Calculated properties

We ran DD-PBE0 on HSE06 geometries on Ag on Al's site in wurtzite AlN (P63mc) (charge -1, spin 1/2, about C3v symmetry, nucleus: Al with 4 N at 1.89 to 1.91 Å, 7.09 Å from the atom with the most spin) (remark: the isotropic part lacks core polarization) and found that its ²⁷Al isotropic hyperfine coupling constant is 6.98 MHz and its ²⁷Al dipolar hyperfine coupling b (A_∥ = a_iso + 2b) is 1.03 MHz.